Simulation summary

* Al8P3As4Sb [Pm], neutral As vacancy (site 3 of 4), 64-atom cell: PBEsol net spin moment of the cell 1 μB, largest spin moment on one atom 0.137 μB
* tetragonal Zr2PdS4 [I41/amd], neutral Zr-on-Pd antisite defect (Zr_Pd), 28-atom host supercell: HISS (remark: doubtful) net spin moment of the cell 0.500 μB, largest spin moment on one atom 0.272 μB
* cubic CuBC4N4 [P-43m], Mn replacing Cu (Mn_Cu), site fraction 1/4: PBEsol net spin moment of the cell 4 μB, largest spin moment on one atom 3.034 μB
* trigonal ordered Hf0.5Zr0.25Ti0.25S2 [P3m1], neutral S vacancy (V_S) (site 2 of 8), 36-atom host supercell: r2SCAN+D3(BJ) (remark: doubtful: the moment doesn't fit the electron count, so bands are partly filled on this k-mesh) net spin moment of the cell 1.462 μB, largest spin moment on one atom 0.195 μB